{"compound": "beta-Si3N4", "space_group": "P63/m", "system": "Mg on Si's site", "method": "DD-RSH-CAM", "remark": "a further charge may be stable", "max. stable charge state q [e]": 0.00, "lowest charge state that is stable [e]": -2}